DFT results

With r2SCAN, we obtain for tetragonal RbN₂ [I4/mmm, #139] a lowest zone-center optical phonon frequency (negative if imaginary) of 172.8 1/cm.
Calculations on cubic Sc₂FeSe₄ [Fd3̄m, #227] with PET-OMat-S (machine-learned potential) (remark: without LO-TO splitting) yield a highest optical phonon frequency at Γ of 253 1/cm.